{"compound": "IrCa2O4", "space_group": "P-62m, #189", "method": "r²SCAN", "distance between the nearest iridium and oxygen atoms [Å]": 2.00, "distance between the nearest calcium and oxygen atoms [Å]": 2.27}
{"compound": "PuB2O6", "space_group": "C2", "method": "r²SCAN+rVV10", "distance between the nearest boron and oxygen atoms [Å]": 1.33, "distance between the nearest plutonium and oxygen atoms [Å]": 1.74}
{"compound": "ScHfRuIr", "space_group": "F-43m", "method": "r²SCAN", "distance between the nearest hafnium and ruthenium atoms [Å]": 2.79, "distance between the nearest scandium and iridium atoms [Å]": 2.79, "distance between the nearest scandium and ruthenium atoms [Å]": 2.79}
{"compound": "Al4IrLa", "space_group": "Pmma, #51", "method": "r²SCAN", "distance between the nearest iridium and aluminum atoms [Å]": 2.38, "distance between the nearest lanthanum and iridium atoms [Å]": 3.05}
{"compound": "Pt3ScSr2As4", "space_group": "P-4m2, #115", "method": "r²SCAN", "distance between the nearest platinum and arsenic atoms [Å]": 2.51, "distance between the nearest scandium and arsenic atoms [Å]": 2.68, "distance between the nearest strontium and arsenic atoms [Å]": 3.31}
{"compound": "Y", "space_group": "R-3m, #166", "method": "r²SCAN", "d_NN(Y–Y) [Å]": 3.61}
{"compound": "Co3Ho2Si5", "space_group": "C2/c, #15", "method": "r²SCAN", "distance between the nearest cobalt and silicon atoms [Å]": 2.24, "distance between the nearest holmium and silicon atoms [Å]": 2.83}
{"compound": "SnIn2Te2", "space_group": "C2/m, #12", "method": "r²SCAN+rVV10", "distance between the nearest tin and tellurium atoms [Å]": 2.92, "distance between the nearest indium and tellurium atoms [Å]": 2.98, "d_NN(In–In) [Å]": 3.18}
{"compound": "PtVTi2", "space_group": "P4/mmm, #123", "method": "r²SCAN", "distance between the nearest titanium and vanadium atoms [Å]": 2.69, "distance between the nearest titanium and platinum atoms [Å]": 2.73}
{"compound": "Cu6TlO8Br", "space_group": "Fm-3m, #225", "method": "r²SCAN", "distance between the nearest copper and oxygen atoms [Å]": 1.91, "distance between the nearest thallium and oxygen atoms [Å]": 2.31, "distance between the nearest copper and bromine atoms [Å]": 3.25}
{"compound": "Ti2RbBr6", "space_group": "C2/m, #12", "method": "r²SCAN+U+rVV10", "distance between the nearest titanium and bromine atoms [Å]": 2.61, "distance between the nearest rubidium and bromine atoms [Å]": 3.35}
{"compound": "YTi2Nb", "space_group": "P4/mmm", "method": "r²SCAN", "d_NN(Ti–Ti) [Å]": 2.80, "distance between the nearest titanium and niobium atoms [Å]": 2.81, "distance between the nearest yttrium and titanium atoms [Å]": 3.25}
{"compound": "Al5CuIrLa", "space_group": "Imm2, #44", "method": "r²SCAN", "distance between the nearest copper and aluminum atoms [Å]": 2.34, "distance between the nearest iridium and aluminum atoms [Å]": 2.38, "distance between the nearest lanthanum and copper atoms [Å]": 3.20}
{"compound": "NiLaPN", "space_group": "P4/nmm, #129", "method": "r²SCAN", "distance between the nearest phosphorus and nitrogen atoms [Å]": 1.72, "distance between the nearest nickel and phosphorus atoms [Å]": 2.24, "distance between the nearest lanthanum and nitrogen atoms [Å]": 2.50}
{"compound": "Pd4SiAs", "space_group": "Pnma", "method": "r²SCAN", "distance between the nearest palladium and arsenic atoms [Å]": 2.45, "distance between the nearest palladium and silicon atoms [Å]": 2.46}
{"compound": "Fe5MnTi6", "space_group": "Immm, #71", "method": "r²SCAN", "distance between the nearest titanium and iron atoms [Å]": 2.54, "distance between the nearest titanium and manganese atoms [Å]": 2.54}
{"compound": "YMgZn2", "space_group": "P63/mmc", "method": "r²SCAN", "d_NN(Zn–Zn) [Å]": 2.57, "distance between the nearest magnesium and zinc atoms [Å]": 2.83, "distance between the nearest yttrium and zinc atoms [Å]": 2.93}
{"compound": "SnK2I4", "space_group": "Cmmm, #65", "method": "r²SCAN+rVV10", "distance between the nearest tin and iodine atoms [Å]": 3.20, "distance between the nearest potassium and iodine atoms [Å]": 3.45}
{"compound": "C6H16Cl2CuN8O2S2", "space_group": "P2_1/c, #14", "method": "r²SCAN+rVV10", "distance between the nearest oxygen and hydrogen atoms [Å]": 0.98, "distance between the nearest nitrogen and hydrogen atoms [Å]": 1.04, "distance between the nearest carbon and hydrogen atoms [Å]": 1.09, "distance between the nearest carbon and nitrogen atoms [Å]": 1.31, "distance between the nearest carbon and sulfur atoms [Å]": 1.68, "distance between the nearest copper and nitrogen atoms [Å]": 2.04}
{"compound": "RuFe4Ta", "space_group": "F-43m, #216", "method": "r²SCAN", "d_NN(Fe–Fe) [Å]": 2.40, "distance between the nearest iron and ruthenium atoms [Å]": 2.81, "distance between the nearest tantalum and iron atoms [Å]": 2.82}
{"compound": "Pb3SI3Br", "space_group": "P2_1/m, #11", "method": "r²SCAN+rVV10", "distance between the nearest lead and sulfur atoms [Å]": 2.68, "distance between the nearest lead and bromine atoms [Å]": 3.05, "distance between the nearest lead and iodine atoms [Å]": 3.18}
{"compound": "PuSI", "space_group": "Pmmn", "method": "r²SCAN+rVV10", "distance between the nearest plutonium and sulfur atoms [Å]": 2.76, "distance between the nearest plutonium and iodine atoms [Å]": 3.11}
{"compound": "SrIr2SnSb", "space_group": "P4/nmm", "method": "r²SCAN", "distance between the nearest iridium and antimony atoms [Å]": 2.60, "distance between the nearest iridium and tin atoms [Å]": 2.68, "distance between the nearest strontium and iridium atoms [Å]": 3.40}
{"compound": "SnCrNaSe4", "space_group": "Pm, #6", "method": "r²SCAN+rVV10", "distance between the nearest chromium and selenium atoms [Å]": 2.56, "distance between the nearest tin and selenium atoms [Å]": 2.68, "distance between the nearest sodium and selenium atoms [Å]": 2.97}
{"compound": "CuCo5Hf6", "space_group": "Immm, #71", "method": "r²SCAN", "distance between the nearest hafnium and cobalt atoms [Å]": 2.74, "distance between the nearest hafnium and copper atoms [Å]": 2.76}
{"compound": "CuTl2GeCl6", "space_group": "Fm-3m, #225", "method": "r²SCAN", "distance between the nearest copper and chlorine atoms [Å]": 2.44, "distance between the nearest germanium and chlorine atoms [Å]": 2.51, "distance between the nearest thallium and chlorine atoms [Å]": 3.50}
{"compound": "Zn6Au2Ag", "space_group": "C2/m, #12", "method": "r²SCAN", "distance between the nearest silver and zinc atoms [Å]": 2.62, "distance between the nearest gold and zinc atoms [Å]": 2.62}
{"compound": "MoBeF5", "space_group": "C2/c, #15", "method": "r²SCAN+U", "distance between the nearest beryllium and fluorine atoms [Å]": 1.54, "distance between the nearest molybdenum and fluorine atoms [Å]": 2.06}
{"compound": "CsCF5", "space_group": "Amm2, #38", "method": "r²SCAN", "distance between the nearest carbon and fluorine atoms [Å]": 1.32, "distance between the nearest cesium and fluorine atoms [Å]": 2.77}
{"compound": "VCrIrAl", "space_group": "F-43m", "method": "r²SCAN", "distance between the nearest chromium and aluminum atoms [Å]": 2.59, "distance between the nearest vanadium and chromium atoms [Å]": 2.59, "distance between the nearest vanadium and iridium atoms [Å]": 2.59}
{"compound": "Ag2NiBa8", "space_group": "C2/m, #12", "method": "r²SCAN+rVV10", "d_NN(Ag–Ag) [Å]": 2.88, "distance between the nearest barium and nickel atoms [Å]": 2.96, "distance between the nearest barium and silver atoms [Å]": 3.35}
{"compound": "Mg3RuAg2In3", "space_group": "P-62m", "method": "r²SCAN", "distance between the nearest ruthenium and indium atoms [Å]": 2.73, "distance between the nearest silver and indium atoms [Å]": 2.85, "distance between the nearest magnesium and ruthenium atoms [Å]": 2.94}